DFT results

PBEsol ΔSCF on r2SCAN+rVV10 geometries run on bare NiSi (010) substrate (Pnma axes, b < a, c), surface Ni atom (bonded to 4 Si, and to Cl of the adsorbate; 0.2 Å above the adsorbate-free surface's top heavy atom) beside reacted AlMe2Cl (split into CH3AlCl (on Ni and Si) and CH3 (on Si)), coverage 0.89 per nm² (remark: its lab check passed, but had no case like this; the thin slab distorts; the surface is metastable, as it has a lower form; other products may be lower) finished: ΔBE(Ni 2p3/2) vs. the substrate peak = -0.89 eV